Computed values

t-Hf0.5Zr0.5O2 (112) slab in vacuum (P42/nmc, 16 cation layers), indexed on a 3.6 × 3.6 × 5.2 Å cell, Hf and Zr in alternate planes, bare by r²SCAN on r²SCAN+rVV10 geometries (remark: not checked against measurements) => energy of the crystal that it was cut from relative to the bulk monoclinic (P21/c) phase 114.1 meV per cation
t-ZrO2 (112) slab in vacuum (P42/nmc, 8 cation layers), indexed on a 3.6 × 3.6 × 5.2 Å cell, with 1 HF taken up on each face per 37 Å² cell by PBEsol on r²SCAN+rVV10 geometries (remark: not checked against measurements) => energy of the crystal that it was cut from relative to the bulk monoclinic (P21/c) phase 78.7 meV per cation
isolated slab with 2 metal-atom layers built from bulk ferroelectric Pca21 HfO2 in the (001) orientation, polar axis c, with 2 H2O taken up on each face per 26 Å² cell, faces named by its polarization as cut by PBEsol on r²SCAN+rVV10 geometries (remark: not checked against measurements) => energy of the crystal that it was cut from relative to the bulk monoclinic (P21/c) phase 60.0 meV per cation